Simulation summary

r²SCAN run on NiFeW₂B₂ (Pmn2₁), no spin finished: mass density = 13.70 g/cm³, atomization energy per atom = 6.58 eV/atom, DOS at the Fermi level = 0.34 per eV per atom
r²SCAN run on CoMnP (Pnma) finished: mass density = 7.10 g/cm³, atomization energy per atom = 4.42 eV/atom, DOS at the Fermi level = 0.29 per eV per atom